Simulation summary

BEEF-vdW on rescaled rev-vdW-DF2 geometries gives P out-diffusion at the Si/Ti-terminated Ti5Si3(0001) surface (2.1 at./nm² of P, subsurface-to-surface migration between the most stable sites, starting depth up to 2.15 Å) (remark: not checked against measurements) an effective barrier for the overall process, ZPE not included of 2.74 eV. ωB97M-V//r2SCAN+rVV10 gives the ligand transfer F* + Hhfac → hfac* + HF, which hands hfac to a top Hf atom (originally bonded to 5 F and 1 O) on amorphous HfO2 surface with an F coverage of 6.7 nm⁻² (cell area 1.19 nm²) (remark: r2SCAN+rVV10 missed its lab check on barriers; a higher saddle may lie on the way; a lower path may exist; a more strongly bound state lies off this path; one patch of a glass that a learned potential made; the barrier may be largely the molecule's release from another site; the surface is metastable, as it has a lower form) an effective activation energy E_a,eff (largest uphill climb from any state to a later one, desorption included) of 1.12 eV. rev-vdW-DF2//r2SCAN+rVV10 predicts that the ligand transfer F* + SiCl2(CH3)2 → Cl* + SiFCl(CH3)2, which hands Cl to a top Hf atom (originally bonded to 6 F) on HfF4(100) (1.52 nm² cell) (remark: r2SCAN+rVV10 missed its lab check on barriers; a more strongly bound state lies off this path) has an effective activation energy E_a,eff (largest uphill climb from any state to a later one, desorption included) of 0.96 eV. BEEF-vdW on rescaled rev-vdW-DF2 geometries gives out-diffusion of N at the tetragonal WSi2(112) surface with Si termination (N_sub → N_ads between lowest-energy sites, starting depth ≤ 2.15 Å, weakest-bound of 8 adatoms per cell (9.7 nm⁻²), the rest coadsorbed) (remark: not checked against measurements; the layer reconstructs the surface, and other reconstructions may be lower; the highest saddle may be that of a move along the surface) an effective barrier for the overall process, ZPE not included of 0.96 eV.